First-principles data

r2SCAN on HSE06 geometries run on HfZrO4 (Pc), N on O's site next to Sr on Hf's site, polar orthorhombic phase, Hf and Zr in alternate (001) planes, charge 0, spin 1/2, on the O site with 2 Hf and 1 Zr at a mean 2.11 Å, about C1 symmetry, nucleus: Zr with 6 O at 1.99 to 2.26 Å and 1 N at 2.19 Å, 2.19 Å from the atom with the most spin (remark: the isotropic part is numerically unsure by about 3 MHz; the isotropic part lacks core polarization; in a test radical the isotropic part was over 25% off the all-electron value) finished: isotropic component of the ⁹¹Zr hyperfine tensor = 9.27 MHz
PBEsol on HSE06 geometries run on monoclinic ZrO2 (P21/c, #14), point defect Ag(Zr), charge -2, spin 1/2, about C1 symmetry, nucleus: Zr with 7 O at 1.99 to 2.28 Å, 3.71 Å from the atom with the most spin (remark: hardly checked against measurements for such a metal; the isotropic part is numerically unsure by about 3 MHz; the isotropic part lacks core polarization) finished: isotropic component of the ⁹¹Zr hyperfine tensor = -11.3 MHz
HSE run on zircon (ZrSiO4), La(Zr)-La(Zr), charge +2, spin 2, about C2 symmetry, nucleus: Zr with 8 O at 2.05 to 2.30 Å, 2.11 Å from the atom with the most spin, mean of 2 alike (remark: the defect's images may have set the spin's place; the isotropic part is numerically unsure by about 3 MHz; the isotropic part lacks core polarization) finished: isotropic component of the ⁹¹Zr hyperfine tensor = 3.39 MHz